Computed values

formula	symmetry	system	method	remark	result
amorphous Ga-Zn mixed oxide with a molar Ga-to-Zn ratio of 1:2	-	O atom (bonded to 1 Ga and 3 Zn; 2.79 Å from the defect) at interstitial H (charge -1; as a hydroxyl; nearest metals Zn at 2.3 Å, Zn at 2.4 Å, Zn at 2.4 Å, Zn at 2.7 Å and Ga at 2.9 Å)	HSE06 on r2SCAN geometries	such values missed their lab check; a learned potential made the glass; it may ionize in a larger cell; metals trap two of the electrons, and in HSE06 such forms are almost never as stable as charge +1; includes a lasting rearrangement of the glass	¹⁷O C_Q -1.25 MHz
thermal ALD of Co on Co(0001) from CoCp(CO)2 and N2O	-	doses: 10 Pa for 2 s then 100 Pa for 10 s, with 5 s purges	a mean-field microkinetic model on RPBE//rev-vdW-DF2 (worse than guessing on published processes)	this model missed its lab check; the model has no sink for the precursor's carbon, so any that stays limits growth; no growth of Co, with solid C favoured; that may be false, as this functional puts deposition too far uphill; not yet steady	net Co atom uptake per ALD cycle at 200 °C 0.00 atoms/nm²
rearranged form of amorphous Si3N4 with NH2 and NH	-	one impact of a neutral 25 eV Cl atom, incident along the normal, on a line that passes 1.12 Å from N 4.2 Å below the top and 0.41 Å from Si 5.2 Å below the top, slab at 0 K	PBEsol on r2SCAN geometries	not checked against measurements; one trajectory, not a mean; a learned potential made the glass	lasting energy change of the relaxed slab holding the Cl and whatever left it, at rest, relative to the untouched slab and the free projectile -1.49 eV
bare monoclinic HfO2(001)	-	F atom (bonded to Mo, and to Hf of the surface; one of 2 alike) of intact adsorbed MoF6, coverage 0.95 per nm²	r2SCAN ΔSCF on r2SCAN+rVV10 geometries	not checked against measurements; the surface is metastable, as it has a lower form; partly dissociated, with a bond stretched by over 18%; at best metastable, as a reacted form is lower; a bond of the surface opens	F 1s BE shift (reference: F attached to Mo in MoF6 vapor) -2.21 eV; F 1s CLS in the initial-state approximation, relative to F bonded to Mo in isolated MoF6 molecules -1.04 eV; final-state component ΔE_final of the F 1s shift from F bonded to Mo in MoF6 gas -1.17 eV
gaseous SnMe3(NHtBu)	-	name: (tert-butylamido)trimethyltin	G0W0@ωB97X-D3(BJ)//ωB97X-D3(BJ)	not checked against measurements	binding energy of occupied level 8 counted down from the HOMO, degenerate levels counted once 14.1 eV; binding energy of occupied level 9 counted down from the HOMO, degenerate levels counted once 14.7 eV; binding energy of occupied level 10 counted down from the HOMO, degenerate levels counted once 15.1 eV; binding energy of occupied level 11 counted down from the HOMO, degenerate levels counted once 15.8 eV; binding energy of occupied level 12 counted down from the HOMO, degenerate levels counted once 18.1 eV; binding energy of occupied level 13 counted down from the HOMO, degenerate levels counted once 22.0 eV
oxidation of the Si–Ge bond in the SiGe cluster model SiH(GeH3)(OH)-GeH3 by H2SO5 in aqueous solution	-	+3 explicit H2O, [preassociated etchant] = 1 M, stepwise oxidation	r2SCAN-D4/SMD//B3LYP-D4	this method missed its lab check; the change with temperature is unreliable; ωB97M-V's barriers for Ge and SiGe are far above those from measured etch rates	log10(k_Eyring/s⁻¹) per bond at 80 °C with 1 mol/L pre-associated etchant 1.5; log10(k_Eyring/s⁻¹) per bond at 130 °C with 1 mol/L pre-associated etchant 1.9
GaSb	F-43m	Fe on Ga's site at the Sb core of the 90° Shockley partial, Burgers vector 1/6⟨112⟩, line along ⟨110⟩, glide plane (111), core structure: glide set, with the double-period reconstruction, one defect per 17.3 Å of line	r²SCAN	this method missed its lab check in Si; includes the potential of a charged line, which depends on the cell	E_b to the dislocation (E_b > 0 attractive), E_F − E_VBM = 0.07 eV 0.54 eV; E_b to the dislocation (E_b > 0 attractive), E_F − E_VBM = 0.35 eV 0.60 eV
Si dangling bond (backed by three N) with P in place of the Si near the interface of SiO2 on Si3N4 (model 2)	-	2.3 Å from interface 1 on the amorphous Si3N4 side	r²SCAN	one site in one model; not checked against measurements	passivation reaction energy (negative if exothermic) exchanging atoms with black P and Si (Fermi level at mid-gap of amorphous Si3N4) 0.37 eV
the aqueous equilibrium [Ce(H2O)8]³⁺ + CH3O3S⁻ ⇌ [Ce(CH3O3S)(H2O)8]²⁺	-	ligand, in any protonation state: methanesulfonate	PBE0-D3(BJ)/SMD//B3LYP-D4 with 12 explicit outer waters	the same calculation in ωB97M-V/SMD missed its lab check; the method's mean absolute error on like measurements is 3.3 log units	binding constant expressed as log10 K at 25 °C 1.1
amorphous In-Ga mixed oxide with a molar In-to-Ga ratio of 1:5	-	Ga atom (bonded to 4 O at 1.81 to 1.86 Å) (the lower in coupling of 2 such), defect-free, melt-quenched sample 8	HSE06 on r2SCAN geometries	such values missed their lab check; a learned potential made the glass	⁷¹Ga quadrupole coupling constant (C_Q) 16.9 MHz
amorphous multicomponent oxide with In, Ga and Zn cations in a mole ratio of 1:1:4	-	O atom (bonded to 4 Zn at 1.90 to 2.09 Å), defect-free, melt-quenched sample 5	HSE06 on r2SCAN geometries	such values missed their lab check; a learned potential made the glass	¹⁷O C_Q -2.33 MHz
gallium mononitride	-	sodium at an interstitial site (Na_i), defects of charge +1 at 1×10²⁰ cm⁻³, no scattering by free electrons or holes, mean over crystal directions	r2SCAN + T-matrix and Boltzmann transport	this method missed its lab check on dopants that give free carriers; the defect's scattering is probably a little low	lattice contribution to the thermal conductivity at 200 K 233 W/(m·K); lattice contribution to the thermal conductivity at 400 K 106 W/(m·K); lattice contribution to the thermal conductivity at 600 K 71.7 W/(m·K)
gaseous TaCl4(OtBu)	-	name: (tert-butoxo)tetrachlorotantalum	binary-encounter-Bethe (BEB) theory on G0W0 levels//ωB97X-D3(BJ)	not checked against measurements	total electron impact ionisation cross-section at 100 eV 29.8 Å²; total electron impact ionisation cross-section at 200 eV 23.4 Å²; total electron impact ionisation cross-section at 500 eV 13.6 Å²; total electron impact ionisation cross-section at 1000 eV 8.21 Å²
YAG (yttrium aluminium garnet)	Ia-3d	iridium atom occupying an yttrium lattice site (Ir_Y)	HSE	-	nearest-neighbour Ir–O distance, charge state 0 2.13 Å; displacement of Ir from the lattice site in charge state 0 0.04 Å; nearest-neighbour Ir–O distance, charge state -1 2.03 Å; displacement of Ir from the lattice site in charge state -1 0.99 Å; nearest-neighbour Ir–O distance, charge state -2 2.06 Å; displacement of Ir from the lattice site in charge state -2 1.10 Å
H-saturated Si(100)-2×1 (two H per dimer, one on each Si)	-	band of the bend of CH bonded to two C (the 7th highest in wavenumber of 9 such; one mode per cell) at the reacting site after the step Si-H* + SiPh(OMe)3 → Si-SiPh(OMe)2* + MeOH, cell area 1.2 nm²	r2SCAN+rVV10	not checked against measurements; the product may have lower forms	IR intensity per cell with the field normal to the surface 0.0 km/mol
W substituting for Al at the coincidence interface of RuAl(110) with N-terminated TiN(111)	-	1 solute per 1.64 nm², 13:21 surface unit cell match, twist angle 11.3°, TiN strain 1.7% and -1.2%	RPBE	the same calculation in r2SCAN missed its lab check; an idealized interface, with no sites tried inside the TiN	Δ(2γ_int) per solute atom in the Rice-Wang model, solute on the RuAl fracture surface (negative = embrittling) -0.08 eV